First-principles data

compound; symmetry; theory; result
monoclinic Cu3Ga3Te4Se2; C2; HSE06; computed VBM–CBM gap 1.31 eV
monoclinic Ba2Pd6AlSn; C2/m; r2SCAN; "mean Bader charge on barium atoms 1.33 e; mean Bader charge on palladium atoms -0.77 e; mean Bader charge on aluminum atoms 1.69 e; mean Bader charge on tin atoms 0.29 e"
monoclinic Li3NpSb2Se6; C2/m; r2SCAN; "energy above the convex hull 16 meV atom⁻¹; cohesive energy 3.50 eV atom⁻¹; theoretical density 5.66 g/cm³; heat of formation with spin-orbit effects included -1.029 eV atom⁻¹"
tetragonal Nb2Ru5B2Sb; P4/mbm; r2SCAN; "bare conduction-electron plasma energy E_p 2.71 eV; smallest principal Drude plasma energy ħω_p 1.17 eV; lowest plasmon energy 23.94 eV; absorptance averaged over the solar spectrum in the opaque limit 45 %; daylight transmittance of a 10 nm film 14 %; width of the energy range where the principal components of Re ε differ in sign 0.32 eV"